First-principles data

BaGa2Ge2 (space group P-3m1, #164)
functional: r2SCAN meta-GGA
electrons per atom (filled shells, Ba 5p): 5.9
band centre from the Fermi level (filled shells, Ba 5p): -13.83 eV
electrons per atom (filled shells, Ga 4s): 1.1
band centre from the Fermi level (filled shells, Ga 4s): -6.71 eV
electrons per atom (filled shells, Ga 4p): 1.9
band centre from the Fermi level (filled shells, Ga 4p): -4.11 eV